Simulation summary

When a complex of Al substituting for Si and S substituting for O (AlSi–SO) in quartz (SiO2) [P3_221, #154] (minimum-energy configuration at every charge state) is calculated with HSE (remark: not checked against measurements), the trap level E_t − E_v (0/-1) is 2.95 eV, the pressure coefficient of the (0/-1) transition level relative to the valence band maximum is 49 meV/GPa and the pressure dependence of the (0/-1) level depth below E_C, d(E_C − E_T)/dP is 56 meV/GPa.

We ran rev-vdW-DF2 on the reaction IrH(PF3)4* → Ir(PF3)4* + H* on Ir(111) precovered with 5.0 P per nm² (1.61 nm² cell) and found that its iridium-hydrogen distance in the activated complex (bond being broken) is 2.50 angstrom, its magnitude of the imaginary vibrational wavenumber at the saddle point, slab kept rigid is 732 cm-1, its q_Bader(ads) at the TS is -0.48 e and its ZPE correction to the forward barrier is -0.09 eV.

When the formation of Ga(CH2)(CH3)2 and CHF3 from Ga(CH3)3 and CF3 via gas-phase abstraction is calculated with ωB97X-D3(BJ), the partial atomic charge (Hirshfeld) on Ga in product 1 is 0.49 e, the length of the newly formed C–H bond in the second product is 1.10 angstrom, the MBO(C–H) for the new bond in the second product is 0.99 and the Hirshfeld atomic charge of C in the second reaction product is 0.21 e.

When InAs [F-43m, #216] (tensile axis ∥ [211], all other σ_ij = 0) is calculated with GGA-PBEsol, the σ_true at 1% tensile strain is 0.72 GPa, the σ_true at 2.5% tensile strain is 1.80 GPa, the σ_true at 5% tensile strain is 3.57 GPa, the σ_true at 7.5% tensile strain is 5.23 GPa, the σ_true at 10% tensile strain is 6.71 GPa and the σ_true at 12.5% tensile strain is 7.99 GPa.